GeSi2 (I-4m2), +0.5% biaxial strain in the (001) plane | MACE-MPA-0 (machine-learned potential) | min. optical phonon freq. at Γ (imag. as negative): 105.3 cm^-1
Si2CO6 (C222) | PBE | average volume per atom: 11.9 A^3/atom
ScBi2FeO6 (C2/m), on the lattice of RuBi2FeO6 | vdW-DF-cx | density of states within about 0.2 eV of the Fermi energy: 0.393 states/eV per atom | spin polarisation near the Fermi level: -71.36 % | maximum site-projected spin moment: 2.073 μB
Al2GaAs3 (P3m1), +1.2% biaxial strain in the (0001) plane | PET-MAD-S 1.6+D3(BJ) (machine-learned potential) | average volume per atom: 22.9 A^3/atom
AlGa5P6 (C222), +2.4% biaxial strain in the (001) plane, other dimensions held | GLLB-SC | harmonic mean of the directional hole effective masses: 0.280 m_0
TaAlO4 (Pc) | MS2 (remark: doubtful: it includes the strain energy of another functional's geometry) | heat of formation: -3.06 eV/atom
Na2SnWO6 (R-3), +0.75% biaxial strain in the (0001) plane | PBEsol | (0001) out-of-plane strain: -0.568 %
NaLiTa2O6 (Amm2) | r2SCAN | calculated direct band gap: 3.332 eV
wurtzite AlP (P63mc), +1% uniaxial strain along [1-100] | PET-OMat-S+D3(BJ) (machine-learned potential) | energy relative to the unstrained structure: 0.755 meV atom⁻¹ | axial stress under uniaxial loading (tensile positive): 1.203 GPa
WO3 (P4/nmm), -0.75% biaxial strain in the (001) plane | PBEsol | (001) out-of-plane strain: 0.686 %
ZnHgSTe (P3m1) | PET-OMat-S (machine-learned potential) | min. optical phonon freq. at Γ (imag. as negative): 27.31 cm^-1
Co8GeN (P-42m) | PBEsol | heat of formation: 0.29 eV/atom
Pd2AgGe (Fm-3m) | PET-OMat-S (machine-learned potential) | average volume per atom: 16.0 A^3/atom
GaP (F-43m), on the lattice of GaAs | PBE | calculated direct band gap: 0.462 eV [observed: unstrained GaP (sphalerite, F-43m): smallest direct gap = 2.9 eV]
ZrSSe (P3m1) | PBE+D3(BJ) | calculated direct band gap: 1.207 eV
ZnRuPBi (R3m) | PBE | heat of formation: 0.07 eV/atom